DFT results

Compound, Space group, Theory, Result
SmTlK₂I₆, R3, r²SCAN+rVV10, electron effective mass in the ab plane 1.2 m0; electron mass parallel to the c-axis 1.1 m0
Na₂RbSbCl₆, R3, r²SCAN+rVV10, electron effective mass in the ab plane 1.5 m0; electron mass parallel to the c-axis 2.7 m0
AgLaBaTe₂Se, Cmcm, r²SCAN+rVV10, effective mass of electrons along the crystallographic a axis 0.42 m0; me*[010] 0.69 m0; electron mass parallel to the c-axis 0.91 m0
AlSiP₃, Pnma, DFT (r2SCAN), effective mass of electrons along the crystallographic a axis 0.22 m0; electron mass parallel to the c-axis 0.38 m0; me*[010] 0.41 m0
HgSb₄Se₇, P3̄m1, r²SCAN+rVV10, electron effective mass in the ab plane 0.13 m0; electron mass parallel to the c-axis 0.17 m0
Rb2ThO3, C2/m, DFT (r2SCAN), electron effective mass at 3° from the a axis 0.48 m0; effective electron mass at 3° to the ab-plane normal 0.51 m0; me*[010] 0.52 m0
cubanite (CuFe2S3), Pnma, DFT (r2SCAN), effective mass of electrons along the crystallographic a axis 1.7 m0; electron mass parallel to the c-axis 2.4 m0; me*[010] 3.5 m0
SnLiCsS₂, C2/m, r²SCAN+rVV10, me*[010] 0.20 m0; electron effective mass at 11° from the a axis 0.90 m0; effective electron mass at 11° to the ab-plane normal 1.8 m0
KFr₄Cl₅, Immm, r²SCAN+rVV10, effective mass of electrons along the crystallographic a axis 0.36 m0; me*[010] 0.37 m0; electron mass parallel to the c-axis 0.39 m0
ZnAg₂GeTe₄, I4̄, r²SCAN+rVV10, electron effective mass in the ab plane 0.17 m0; electron mass parallel to the c-axis 0.15 m0
BaZnCl4, Pbcn, r²SCAN+rVV10, effective mass of electrons along the crystallographic a axis 0.41 m0; me*[010] 0.54 m0; electron mass parallel to the c-axis 0.61 m0
ordered Cs₀.₅K₁.₅AgAs, Pm, r²SCAN+rVV10, me*[010] 0.22 m0; electron effective mass at 18° from the a axis 0.50 m0; effective electron mass at 18° to the ab-plane normal 0.53 m0